DFT results

compound	case	method	remark	result
outward diffusion of C at the Al-terminated Al3Ti(110) surface	1.4 C atoms/nm², from its most stable site up to 2.15 Å deep to that on the surface	r2SCAN+rVV10 + harmonic transition-state theory on rescaled rev-vdW-DF2 geometries and vibrations	not checked against measurements	log10 of the rate constant in s⁻¹ (200 °C) -4.4; log10 of the rate constant in s⁻¹ (300 °C) -1.4; log10 of the rate constant in s⁻¹ (400 °C) 0.8
amorphous TiSi2O6 network	reaction Si-O + H2O → Si-OH + H-O of one molecule with one Si-O bond, attack on Si with 4 O ligands, at one bond of length 1.66 Å selected for a low TS, leaving O attached to 1 Si and 1 Ti at 142° relative to the bond	transition-state theory on r2SCAN+rVV10	not checked against measurements; a learned potential made the glass; other bonds change too; may be several orders of magnitude too high; the search is unsure in glasses with a metal; rough, as the saddle's unstable mode wasn't resolved; no tunnelling or back reaction	log10 of the rate constant in s⁻¹ (once the molecule is beside the bond, 25 °C) 7.0
diffusion of subsurface N toward the Co/Si-terminated CoSi(100) surface	nitrogen at 1.3 atoms/nm², resurfacing from the most favorable site at most 2.15 Å deep to the most favorable surface site	BEEF-vdW + harmonic transition-state theory on rescaled rev-vdW-DF2 geometries and vibrations	not checked against measurements	log10 of the rate constant in s⁻¹ (200 °C) 7.5; log10 of the rate constant in s⁻¹ (300 °C) 8.5; log10 of the rate constant in s⁻¹ (400 °C) 9.2
F in-diffusion at Si-terminated TaSi2(10-12)	adsorbed fluorine at 4.9 atoms per nm² (5 per cell), only the most loosely bound atom leaving the adlayer, from its most favorable surface site to its most favorable site at most 2.15 Å below the surface	rev-vdW-DF2 + harmonic transition-state theory	not checked against measurements	log10 of the rate constant in s⁻¹ (200 °C) -27.0; log10 of the rate constant in s⁻¹ (300 °C) -20.2; log10 of the rate constant in s⁻¹ (400 °C) -15.4
a-SiC:H with 42 at.% H (modeled as Si40C44H60)	reaction Si-Si + CH3OH → Si-OCH3 + H-Si of one molecule with one Si-Si bond, scission of a representative 2.38 Å Si–Si bond, attacked end attached to 3 C and 1 Si, leaving end to 3 C and 1 Si at 97°, 109° and 115° relative to the scissile bond	transition-state theory on r2SCAN+rVV10	not checked against measurements; the glass is a bond-switching model; other bonds change too; may be several orders of magnitude too high; no tunnelling or back reaction	log10 of the rate constant in s⁻¹ (once the molecule is beside the bond, 25 °C) -41.3; log10 of the rate per bond in s⁻¹ (in equilibrium with the gas at 1 bar, 25 °C) -41.3
amorphous TeO2	reaction Te-O + NH3 → Te-NH2 + H-O of one molecule with one Te-O bond, at one 1.95 Å bond picked for a low transition state, with the attacked Te bonded to 4 O, and the leaving O to 2 Te at an angle of 134° to the bond	transition-state theory on r2SCAN+rVV10	not checked against measurements; a learned potential made the glass; may be several orders of magnitude too high; leaves out any barrier to the bond's final parting; no tunnelling or back reaction	log10 of the rate constant in s⁻¹ (once the molecule is beside the bond, 25 °C) 5.7; log10 of the rate per bond in s⁻¹ (in equilibrium with the gas at 1 bar, 25 °C) -5.1
inward diffusion of H at the Al-terminated (110) surface of the γ phase of TiAl	indices of the four-atom cell, the most weakly bound atom of an adsorbed layer of 10.2 H atoms/nm² (7 per cell), with the others left on the surface, from its most stable site on the surface to that up to 2.15 Å deep, no tunneling	r2SCAN+rVV10 + harmonic transition-state theory on rescaled rev-vdW-DF2 geometries and vibrations	not checked against measurements; the slab may have a lower magnetic state; rough, as the saddle is mainly a motion of other atoms	log10 of the rate constant in s⁻¹ (200 °C) 1.7; log10 of the rate constant in s⁻¹ (300 °C) 3.6; log10 of the rate constant in s⁻¹ (400 °C) 5.0
outward migration of O at the Si-terminated (021) surface of C49-TiSi2	axes a < c < b, the most weakly bound atom of an adsorbed layer of 4.9 O atoms/nm² (4 per cell), with the others left on the surface, from its most stable site up to 2.37 Å deep to that on the surface	rev-vdW-DF2 + harmonic transition-state theory	not checked against measurements; the real surface would probably be partly covered by its own adatoms	log10 of the rate constant in s⁻¹ (200 °C) 10.6; log10 of the rate constant in s⁻¹ (300 °C) 11.0; log10 of the rate constant in s⁻¹ (400 °C) 11.3
H migration toward the interior of TiSi at its Si/Ti-terminated (210) facet	axes b < c < a, the most weakly bound atom of an adsorbed layer of 10.3 H atoms/nm² (10 per cell), with the others left on the surface, from its most stable site on the surface to that up to 2.15 Å deep, no tunneling	r2SCAN+rVV10 + harmonic transition-state theory on rescaled rev-vdW-DF2 geometries and vibrations	not checked against measurements; the saddle leads to a state with another adatom moved	log10 of the rate constant in s⁻¹ (200 °C) 5.7; log10 of the rate constant in s⁻¹ (300 °C) 7.0; log10 of the rate constant in s⁻¹ (400 °C) 7.9
outward diffusion of H at the Mo/Si-terminated tetragonal MoSi2(110) surface	1.9 H atoms/nm², from its most stable site up to 2.15 Å deep to that on the surface, no tunneling	RPBE + harmonic transition-state theory on rescaled rev-vdW-DF2 geometries and vibrations	not checked against measurements	log10 of the rate constant in s⁻¹ (200 °C) 11.3; log10 of the rate constant in s⁻¹ (300 °C) 11.7; log10 of the rate constant in s⁻¹ (400 °C) 11.9
out-diffusion of oxygen at the stepped (10-15) surface of ruthenium	O coverage 14.8 nm⁻² (15 per cell), least strongly bound atom, lowest-energy site at depth 2.15–4.3 Å → lowest-energy subsurface site at depth ≤ 2.15 Å, others stay on the surface	BEEF-vdW + harmonic transition-state theory on rescaled rev-vdW-DF2 geometries and vibrations	not checked against measurements	log10 of the rate constant in s⁻¹ (200 °C) -1.0; log10 of the rate constant in s⁻¹ (300 °C) 1.5; log10 of the rate constant in s⁻¹ (400 °C) 3.2
inward diffusion of H at the Mo(111) surface	the most weakly bound atom of an adsorbed layer of 9.7 H atoms/nm² (5 per cell), with the others left on the surface, from its most stable site on the surface to that up to 2.15 Å deep, no tunneling	RPBE + harmonic transition-state theory on rescaled rev-vdW-DF2 geometries and vibrations	not checked against measurements	log10 of the rate constant in s⁻¹ (200 °C) -0.1; log10 of the rate constant in s⁻¹ (300 °C) 2.2; log10 of the rate constant in s⁻¹ (400 °C) 3.8